Relaxed structures from a DFT study of Zn substituting for Si at the (011) twin boundary in MnP-type NiSi

They can include metastable forms and reference structures, such as a clean host or a free molecule. Learned potentials proposed many of the starting structures, and made any amorphous part.

A bicrystal and its third vector (Ni80Si79Zn), relaxed in r2SCAN:
160
Lattice="5.111 6.4961 0.0029 -5.111 6.4961 -0.0002 0.0086 0.0059 28.726" pbc="T T T"
Ni 1.277 2.08 -0.001
Ni -1.278 2.728 -0.002
Ni -1.279 5.328 -0.002
Ni 3.833 5.328 0.001
Ni 1.277 5.977 -0.001
Ni 1.277 8.576 0.001
Ni -1.279 9.225 -0.001
Si -0.402 0.757 0.947
Si 0.401 4.005 0.949
Si -0.401 7.253 0.95
Si 0.4 10.501 0.949
Si -2.845 5.534 1.956
Si 2.264 5.535 1.96
Si -2.267 8.783 1.959
Si 2.845 8.783 1.961
Ni -1.218 4.206 2.68
Ni -3.894 7.453 2.682
Ni 1.218 7.455 2.686
Ni -1.22 10.703 2.682
Ni 1.315 3.658 3.068
Ni -1.316 6.905 3.067
Ni 3.795 6.905 3.068
Ni 1.314 10.154 3.067
Si -0.346 2.338 3.839
Si 0.347 5.587 3.844
Si -0.35 8.836 3.841
Si 0.346 12.082 3.841
Si -2.188 3.991 4.783
Si 2.921 3.995 4.788
Si -2.923 7.24 4.786
Si 2.191 7.241 4.789
Ni 1.241 2.694 5.584
Ni -1.243 5.938 5.579
Ni 3.87 5.939 5.588
Ni 1.239 9.192 5.578
Ni -1.316 2.111 5.926
Ni -3.795 5.355 5.922
Ni 1.317 5.358 5.932
Ni -1.322 8.609 5.927
Si 0.363 0.809 6.696
Si -0.354 4.053 6.702
Si 0.353 7.307 6.687
Si -0.36 10.549 6.703
Si -2.192 5.68 7.659
Si 2.921 5.68 7.672
Si -2.924 8.941 7.671
Si 2.188 8.924 7.66
Ni -1.245 7.635 8.443
Ni 3.875 7.633 8.438
Ni 1.245 10.872 8.44
Ni 1.24 4.383 8.469
Ni 1.308 7.044 8.748
Ni -1.315 3.781 8.77
Ni -3.787 7.047 8.77
Ni -1.311 10.284 8.783
Si -0.398 5.744 9.542
Si -0.346 12.243 9.54
Si 0.367 2.485 9.6
Si 0.376 8.983 9.583
Si -2.896 4.122 10.529
Si -2.214 7.388 10.535
Si 2.888 7.363 10.523
Si 2.206 4.117 10.557
Ni 1.182 6.049 11.175
Ni -1.24 2.797 11.306
Ni -3.858 6.055 11.29
Ni -1.228 9.299 11.3
Ni 3.817 5.485 11.568
Ni 1.327 2.252 11.719
Ni -1.338 5.508 11.671
Ni 1.345 8.759 11.691
Si -0.311 0.885 12.41
Si 0.302 4.195 12.413
Si -0.254 7.412 12.421
Si 0.264 10.679 12.44
Si -2.934 5.717 13.403
Zn 2.196 5.741 13.361
Si 2.958 8.929 13.436
Si -2.128 8.992 13.434
Ni 1.25 3.679 14.39
Ni -1.262 4.386 14.353
Ni -1.259 6.992 14.375
Ni 3.899 7.022 14.424
Ni -3.8 7.631 14.353
Ni 1.264 7.708 14.449
Ni 1.312 10.26 14.367
Ni -1.224 10.858 14.473
Si -0.399 2.463 15.333
Si 0.441 5.713 15.284
Si -0.38 8.965 15.34
Si 0.445 12.219 15.319
Si -2.816 4.198 16.323
Si 2.287 4.219 16.293
Si 2.827 7.45 16.314
Si -2.26 7.452 16.32
Ni 1.237 2.305 17.034
Ni -1.195 5.538 17.036
Ni 3.913 5.547 17.024
Ni 1.232 8.786 17.071
Ni -1.304 2.831 17.449
Ni -3.77 6.083 17.441
Ni 1.327 6.074 17.443
Ni -1.304 9.335 17.44
Si -0.321 0.906 18.196
Si 0.357 4.154 18.205
Si -0.332 7.402 18.204
Si 0.356 10.658 18.207
Si -2.166 5.755 19.146
Si 2.944 5.756 19.138
Si -2.91 9.005 19.145
Si 2.2 9.006 19.163
Ni -1.227 10.305 19.95
Ni -1.225 3.807 19.953
Ni -3.851 7.053 19.954
Ni 1.259 7.053 19.952
Ni 1.333 4.396 20.285
Ni -1.301 7.643 20.285
Ni 3.814 7.641 20.281
Ni 1.333 10.894 20.289
Si 0.383 2.446 21.058
Si -0.348 5.695 21.059
Si 0.379 8.943 21.062
Si -0.35 12.191 21.059
Si -2.178 4.066 22.029
Si 2.934 4.065 22.028
Si -2.899 7.313 22.03
Si 2.212 7.314 22.028
Ni -1.221 2.118 22.796
Ni -3.857 5.367 22.796
Ni 1.256 5.367 22.799
Ni -1.222 8.614 22.802
Ni 1.331 2.704 23.14
Ni -1.297 5.951 23.141
Ni 3.813 5.951 23.141
Ni 1.33 9.198 23.143
Si 0.384 0.755 23.94
Si -0.35 4.002 23.936
Si 0.385 7.25 23.94
Si -0.351 10.498 23.939
Si -2.887 5.597 24.882
Si 2.226 5.597 24.885
Si -2.194 8.844 24.885
Si 2.918 8.845 24.884
Ni 1.256 3.668 25.658
Ni -1.224 6.916 25.658
Ni 3.887 6.917 25.658
Ni 1.256 10.164 25.658
Ni -1.321 4.216 26.039
Ni -3.757 7.463 26.045
Ni 1.354 7.464 26.044
Ni -1.321 10.712 26.043
Si -0.273 2.297 26.764
Si 0.305 5.545 26.767
Si -0.272 8.793 26.767
Si 0.304 12.041 26.767
Si -2.94 4.016 27.774
Si 2.171 4.017 27.777
Si -2.136 7.265 27.777
Si 2.974 7.265 27.777
Ni -3.825 5.984 28.722

A bicrystal and its third vector (Ni40Si39Zn), relaxed in r2SCAN:
80
Lattice="5.111 0 0.0032 0 6.4961 0.0021 0.0182 0.0095 28.726" pbc="T T T"
Ni 1.276 2.097 -0.001
Si 4.709 0.774 0.949
Si 0.399 4.022 0.947
Si 2.844 2.303 1.96
Si 2.264 5.552 1.959
Ni 1.217 0.975 2.687
Ni 3.892 4.224 2.684
Ni 3.795 0.425 3.067
Ni 1.314 3.675 3.065
Si 4.761 2.356 3.842
Si 0.346 5.603 3.844
Si 2.192 0.763 4.789
Si 2.921 4.01 4.787
Ni 1.239 2.714 5.579
Ni 3.869 5.953 5.586
Ni 3.79 2.132 5.93
Ni 1.316 5.373 5.931
Si 0.354 0.829 6.684
Si 4.76 4.066 6.71
Si 2.183 2.447 7.668
Si 2.921 5.684 7.669
Ni 3.869 1.15 8.441
Ni 1.247 4.383 8.473
Ni 1.318 0.558 8.739
Ni 3.8 3.781 8.78
Si 4.736 5.754 9.508
Si 0.375 2.479 9.609
Si 2.885 0.865 10.537
Si 2.209 4.093 10.57
Ni 1.198 6.031 11.168
Ni 3.882 2.777 11.317
Ni 3.813 5.469 11.553
Ni 1.335 2.237 11.733
Si 4.838 0.848 12.43
Si 0.272 4.184 12.45
Zn 2.218 5.727 13.349
Si 2.988 2.446 13.461
Ni 3.917 0.507 14.433
Ni 1.299 1.188 14.443
Ni 1.286 3.686 14.391
Ni 3.9 4.342 14.475
Si 0.486 5.703 15.285
Si 4.74 2.443 15.356
Si 2.834 0.952 16.308
Si 2.317 4.215 16.296
Ni 3.939 5.552 17.016
Ni 1.253 2.309 17.058
Ni 3.822 2.837 17.455
Ni 1.354 6.076 17.452
Si 4.806 0.909 18.196
Si 0.368 4.164 18.205
Si 2.968 5.766 19.135
Si 2.217 2.521 19.156
Ni 1.28 0.567 19.957
Ni 3.903 3.819 19.957
Ni 3.832 1.159 20.275
Ni 1.351 4.413 20.282
Si 0.401 2.46 21.054
Si 4.778 5.709 21.056
Si 2.233 0.837 22.028
Si 2.95 4.085 22.03
Ni 3.909 2.138 22.796
Ni 1.273 5.389 22.795
Ni 1.35 2.723 23.138
Ni 3.832 5.972 23.14
Si 0.402 0.775 23.937
Si 4.781 4.023 23.936
Si 2.937 2.37 24.882
Si 2.243 5.619 24.882
Ni 3.906 0.443 25.657
Ni 1.275 3.69 25.657
Ni 1.372 0.99 26.04
Ni 3.808 4.238 26.038
Si 4.858 2.32 26.764
Si 0.323 5.567 26.764
Si 2.992 0.793 27.776
Si 2.19 4.04 27.776
Ni 3.85 2.754 28.725
Ni 3.85 5.354 28.724
Ni 1.294 6.003 28.723
